Computed values

1. V–Ba pair (neutral atoms, isolated), lowest-energy spin-unrestricted solution found: scalar-relativistic r²SCAN number of spin-up minus spin-down electrons with the atoms 1.3 Å apart 3, number of spin-up minus spin-down electrons with the atoms 1.4 Å apart 3, number of spin-up minus spin-down electrons with the atoms 1.5 Å apart 3, number of spin-up minus spin-down electrons with the atoms 1.6 Å apart 3, number of spin-up minus spin-down electrons with the atoms 1.8 Å apart 5, number of spin-up minus spin-down electrons with the atoms 2 Å apart 5
2. m-HfO2 (100) slab in vacuum (P21/c, 6 cation layers), 2 HCl(ads) per side per cell, cell area 27 Å²: PBEsol on r²SCAN+rVV10 geometries (remark: not checked against measurements) surface formation energy (mean of both faces, relative to the crystal and free HCl at 0 K) -0.16 J m⁻², E − E_ref (ref.: bulk monoclinic P21/c with isolated HCl at 0 K) -46.3 meV per cation, E_ads per HCl on the clean slab (negative if exothermic) -1.680 eV
3. initially clean wurtzite ZnO(10-10) surface after adsorption of 1.5 H atoms per nm², reaction 1/2 H2(g) → H(surface), simulation cell with a 1.34 nm² cross-section parallel to the surface: HSE06//r²SCAN+rVV10 (remark: not checked against measurements) average ΔE of reaction over the coverage range from zero to the present coverage -0.29 eV
4. bare Mo(110), reaction [C4H10N]* + MoCl5 → Cl* + [C4H10N]MoCl4* at a full inhibitor layer of butylamine (bound by BuNH2 → C4H10N* + ½ H2; 5.9 per nm²), less one molecule per cell,, 1.54 nm² cell: rev-vdW-DF2//r²SCAN+rVV10 (remark: not checked against measurements; its electronic state is in doubt) ΔE_rxn (separated reactants → adsorbed products) -3.81 eV
5. α-AlF3(01-12) at the pentacoordinated surface site, ligand transfer F* + TiCl4 → Cl* + TiFCl3, which hands Cl to a top Al atom (originally bonded to 5 F), simulation cell with a 1.92 nm² cross-section parallel to the surface: r²SCAN+rVV10 (remark: the ligand ends on another atom) change in zero-point energy from the separated reactants to the separated products -0.01 eV
6. the gas-phase reaction RuCpI(CO)2 → RuCp(CO)2 + I: CCSD(T)//PBE0-D3(BJ) (remark: not checked against measurements) bond dissociation enthalpy (BDE) at 298 K 247.6 kJ/mol
7. m-ZrO2 (110) slab in vacuum (P21/c, 8 cation layers), 3 HF(ads) per side per cell, cell area 39 Å²: r²SCAN+rVV10 (remark: not checked against measurements) ⟨d_bond⟩ in cation layer 1 from the surface (both faces averaged) 2.112 angstrom, ⟨d_bond⟩ in cation layer 2 from the surface (both faces averaged) 2.136 angstrom, ⟨d_bond⟩ in cation layer 3 from the surface (both faces averaged) 2.145 angstrom, ⟨d_bond⟩ in cation layer 4 from the surface (both faces averaged) 2.144 angstrom
8. vacant O site near the interface of SiO2 on the (001) surface of Si0.75Ge0.25 strained to Si, d = 0.2 Å from interface 2 into Si0.75Ge0.25, NN: 2 Si: HISS (remark: one site in one model; a charge may be bound only by the small cell; the same calculation in HSE06 missed its lab check) effective correlation energy U (negative for negative-U behavior), charge state +1 0.16 eV
9. Y-doped anatase TiO2 with 2 Y substituting for Ti and 1 oxygen vacancy per 12 formula units, minimum-energy configuration among those examined, no residual stress, sp. gr. P1, anatase parent-cell axes (a ≤ b), monodomain at constant strain and 0 K: r²SCAN+rVV10 with PBEsol's Born charges and ε∞ (remark: this method missed its lab check; the field probably drives it into or near another form; the cell is polar, so this may be a frozen ferroelectric's response) large-signal permittivity along a over ±1 MV/cm 58.1, P(1 MV/cm) − P(0) along a in the stiffer sense 3.68 μC cm⁻², energy-storage density W at E = 1 MV/cm (E ∥ a, stiffer sense) 1.79 J/cm³, P_ind at 1 MV/cm along the more polarizable of +a and −a 6.43 μC cm⁻², ESD at 1 MV/cm along a (softer bias polarity) 3.79 J/cm³
10. cubic indium oxide, gallium substituting for indium (GaIn), charge 0, on the In site with 6 O at 2.18 Å, atom: In with 6 O at 2.18 to 2.20 Å, 5.1 Å from the defect: r²SCAN ΔSCF (remark: such values missed their lab check, which had only other elements) In 3d binding energy shift with respect to the corresponding site in the pristine bulk 0.03 eV, In 3d BE shift referenced to the mean over In sites in the pristine host -0.01 eV, initial-state term of ΔE_B(In 3d) (defective minus perfect crystal, same site) 0.03 eV, core-hole screening component of the indium 3d XPS chemical shift vs. the same crystallographic site in the defect-free crystal 0.00 eV
11. wurtzite AlN alloyed with Zn and Ti at 16.7% and 16.7% of the cation sites, respectively, stress-free, single Al32Zn8Ti8N48 special quasirandom structure, lowest-barrier path found without constraints for polarization reversal in 48 formula units: HSE06 on r²SCAN+rVV10 geometries theoretical energy band gap (at the transition state) 2.03 eV
12. amorphous SiO2 with one OH group per six Si atoms (Si36O75H6 model), reaction Si-O + NH3 → Si-NH2 + H-O of one molecule with one Si-O bond, post-reaction structure for one scissile bond (1.63 Å, chosen for a low TS), attacked Si center bound to 4 O, leaving-group O to 2 Si at 138° to the scissile bond: r²SCAN+rVV10 (remark: the glass is a bond-switching model) r(Si_attacked–O_leaving) 2.77 angstrom, interatomic distance from the attacked Si center to the N of the reacting molecule 1.73 angstrom, d(N_molecule–H_transferred) 1.66 angstrom, interatomic distance between the departing O and the migrating H 1.01 angstrom
13. a-InGaZnO (In:Ga:Zn = 2:2:1), O atom (bonded to 1 In, 2 Ga and 1 Zn at 1.82 to 2.30 Å), melt-quench model no. 4, without defects: HSE06 on r²SCAN geometries (remark: such values missed their lab check; a learned potential made the glass) NQCC C_Q for ¹⁷O -3.77 MHz
14. gallium zinc oxide (amorphous, 1 Ga per 1 Zn), Ga atom (neighbours O at 1.77, 1.84 and 1.88 Å; H at 1.65 Å; nearest metal Zn at 2.66 Å; 1.65 Å from the defect) at an O vacancy holding two H (charge 0; as two H on metals; the missing O was bonded to 2 Ga and 2 Zn; nearest metals Ga at 1.9 Å, Zn at 2.3 Å, Zn at 2.7 Å, Zn at 3.0 Å and Ga at 3.0 Å): HSE06 on r²SCAN geometries (remark: such values missed their lab check; a learned potential made the glass; the sign means little, as η is near 1) ⁷¹Ga C_Q -20.9 MHz, EFG tensor asymmetry 0.89
15. borosilicate glass with an atomic ratio B:Si = 4:15 (modeled as Si30B8O72), reaction Si-O + H2O → Si-OH + H-O of one molecule with one Si-O bond, before reaction, molecule next to a 1.62 Å scissile bond chosen as representative, where the attacked silicon has 4 O ligands and the leaving oxygen binds 2 Si at 136° to the bond: r²SCAN+rVV10 (remark: the glass is a bond-switching model) r(Si_attacked–O_leaving) 1.61 angstrom, interatomic distance from the attacked Si center to the O of the reacting molecule 2.77 angstrom, d(O_molecule–H_transferred) 0.97 angstrom, interatomic distance between the departing O and the migrating H 3.14 angstrom
16. gas-phase reaction Al(dmap)Cl2 → AlCl2 + dmap, dmap: 1-dimethylamino-2-propoxide: a collision-limit estimate on ωB97M-V//PBE0-D3(BJ) with Lindemann falloff (remark: not checked against measurements) upper bound on the rate constant as log10(k/s⁻¹), 300 °C, 100 Pa N2 -34.4
17. gaseous SnMe(OMe)2, name: dimethoxo(methyl)tin: ωB97M-V without VV10//ωB97X-D3(BJ) dipole moment 1.30 D
18. O at the hcp Ru Σ13 (31-40)[0001] symmetric tilt boundary, area per solute atom of 0.83 nm²: r²SCAN (remark: not checked against measurements; the host has moments that may be an artifact) E(solute at its most stable site on either fracture surface) − E(solute on an interstitial site in bulk Ru) -4.09 eV
19. β-Si3N4 (space group P63/m), Ge on Si's site next to Si on N's site, charge +3, Cs symmetry, local vibrational mode: the 4th highest of 4, mostly of atoms other than the defect's Si, in a phonon gap: r²SCAN (remark: its lab check passed, but had no case like this; may lie within the host's longitudinal optical band) isotopic shift Δν in the harmonic approximation (³⁰Si relative to ²⁸Si at the Si atom of the defect) -0.8 cm⁻¹
20. amorphous In-Ga oxide (In:Ga = 1:5), O atom (bonded to 1 In and 2 Ga; 2.80 Å from the defect) at interstitial H (charge -1; as H on metal; nearest metals Ga at 1.5 Å, Ga at 2.5 Å, In at 2.5 Å, Ga at 3.0 Å and Ga at 3.2 Å): r²SCAN (remark: not checked against measurements; a learned potential made the glass; usually not the lowest form at this charge; includes a lasting rearrangement of the glass; without the cell's charged background, about 0.2 eV higher per unit of positive charge; with the core hole its sign may differ) initial-state O 1s binding energy relative to the average for oxygen in the defect-free film -0.07 eV, initial-state O 1s core-level shift (CLS) from the same atom's binding energy in the pristine structure 0.24 eV
21. methylated amorphous SiO2 as a model for SiOCH, with 2.8 Si–CH3 nm⁻² and 1.4 OH nm⁻², reaction O-H* + Ru(PhEt)(Et-chd) → O-Ru(Et-chd)(PhEt·H)* (Ru(PhEt)(Et-chd) = (1-ethyl-1,4-cyclohexadiene)(ethylbenzene)ruthenium), in-plane cell area 1.45 nm², pressure of the gas 10 Pa: transition-state theory on rev-vdW-DF2//r²SCAN+rVV10 (remark: this method missed its lab check on sticking probabilities; a lower path may exist; one patch of a glass that a learned potential made; the product can fall back, so it assumes a further step that takes 1 s; the slab may have a lower form; with estimated vibrations) log10 of the net turnover frequency in s⁻¹ at 150 °C, neglecting competing reactions -14.9, log10 of the net turnover frequency in s⁻¹ at 250 °C, neglecting competing reactions -15.2, log10 of the net turnover frequency in s⁻¹ at 350 °C, neglecting competing reactions -15.3, log10 of the net turnover frequency in s⁻¹ at 450 °C, neglecting competing reactions -15.4
22. fragmentation of an isolated AlH3(AsH3) molecule into AlH3⁻ and AsH3 upon electron attachment: B2GP-PLYP-D3(BJ)//ωB97X-D3(BJ) (remark: not checked against measurements) 0 K thermochemical threshold energy 0.20 eV
23. wurtzite AlN alloyed with Ca and Hf at 16.7% and 16.7% of the cation sites, respectively, (0001) film, -3% biaxial strain, one Al32Ca8Hf8N48 SQS, single-domain: LDA (remark: not checked against measurements) piezoelectric stress constant e33 1.19 C m⁻², piezoelectric stress constant e31 -0.87 C m⁻², piezoelectric stress constant e15 -0.61 C m⁻², e31,f -1.42 C m⁻²
24. a-InGaZnO (In:Ga:Zn = 1:3:6), O atom (neighbours Ga at 1.94 Å (which has 5 O), Zn at 1.95 Å (3 O), Zn at 2.05 Å (5 O), In at 2.23 Å (6 O); 3.09 Å from the defect) at an O vacancy (charge +1; the missing O was bonded to 1 Ga and 3 Zn; nearest metals Zn at 1.8 Å, Zn at 2.1 Å, Zn at 2.3 Å, Ga at 2.7 Å and Zn at 2.9 Å): LAK on r²SCAN geometries (remark: a learned potential made the glass; this form is never the stable one in HSE06) spin-up minus spin-down s-electron count in the atomic PAW sphere 0.004 electrons, atomic p spin population (PAW sphere) 0.048 electrons